First-principles data

Q: What does hybrid DFT (HSE06) give for rock-salt cadmium sulfide?
A: The formation energy from the elements is -0.6 eV atom⁻¹.
Experiment gives CdS (P63mc) a formation enthalpy of -161.92 kJ/mol (298 K).